Computed values

gaseous Cu(C11H19O2)(C8H18Si2) (C11H19O2 has SMILES CC(C)CC(=O)C=C([O-])C(C)(C)C, C8H18Si2 has SMILES C[Si](C)(C)C#C[Si](C)(C)C) (from the crystal structure (P21/c, Z = 4, primitive cell)) was studied in rev-vdW-DF2, where its minimum harmonic wave number equals 11 cm-1.